Simulation summary

optB86b-vdW on r²SCAN geometries run on tantalum hemicarbide (P-3m1, #164), niobium hopping between interstitial positions (remark: not checked against measurements; a lower, disordered structure isn't counted) finished: migration barrier (within the (001) plane) = 2.75 eV, migration barrier (in all three dimensions) = 3.08 eV, solution energy at the highest saddle (against bulk Nb) = 10.62 eV
r²SCAN run on diffusion of the pair of substitutional P and a vacancy on Ni sites along the Σ3 (111)[1-10] symmetric tilt grain boundary in CsCl-type NiAl (remark: not checked against measurements; a path might leave an antisite behind; a lower path may exist) finished: migration barrier (along [1-10]) = 2.01 eV, migration barrier (along [11-2]) = 2.01 eV, migration barrier in the easiest direction minus the bulk's = 0.02 eV, migration barrier in the easiest direction minus the bulk's, plus the segregation energy = -1.56 eV
r²SCAN run on diffusion of the pair of substitutional B and a vacancy on Si sites along the (112)[1-10] symmetric tilt grain boundary in C11b MoSi2 (remark: not checked against measurements) finished: migration barrier (along [1-10]) = 2.09 eV, migration barrier (along [11-1]) = 2.46 eV, migration barrier in the easiest direction minus the bulk's = 1.48 eV, migration barrier in the easiest direction minus the bulk's, plus the segregation energy = -1.59 eV
optB86b-vdW on r²SCAN geometries run on W2C (P-31m), Sn migration by the interstitial mechanism (remark: not checked against measurements; a lower, disordered structure isn't counted) finished: migration barrier (within the (001) plane) = 0.93 eV, migration barrier (in all three dimensions) = 2.44 eV, solution energy at the highest saddle (against bulk Sn) = 8.78 eV
RPBE on r²SCAN geometries run on zirconium mononitride (Fm-3m, #225), vacancy-mediated migration of osmium, occupying the Zr lattice site, associated with a missing Zr atom (remark: not checked against measurements; a structure wasn't relaxed in its final electronic state; activation energies built on it missed their lab check) finished: migration barrier (in all three dimensions) = 2.56 eV, top of the highest hop in which the guest moves (above the lowest guest-vacancy pair) = 2.57 eV
PBEsol on r²SCAN geometries run on Ta2AlC (P6_3/mmc, #194), vacancy-mediated migration of niobium, occupying the Al lattice site, associated with a missing Al atom (remark: not checked against measurements; activation energies built on it missed their lab check) finished: migration barrier (within the (001) plane) = 1.22 eV, top of the highest hop in which the guest moves (above the lowest guest-vacancy pair) = 1.22 eV
RPBE on r²SCAN geometries run on molybdenum mononitride (Pnma, #62), vacancy-mediated migration of rhodium, on the Mo site, paired with a V_Mo, axes b < c < a (remark: not checked against measurements; the perfect host can distort, which makes this less sure; activation energies built on it missed their lab check) finished: migration barrier (along [010]) = 2.63 eV, upper bound on the migration barrier (within the (100) plane) = 2.93 eV, upper bound on the migration barrier (in all three dimensions) = 2.93 eV, top of the highest hop in which the guest moves (above the lowest guest-vacancy pair) = 1.49 eV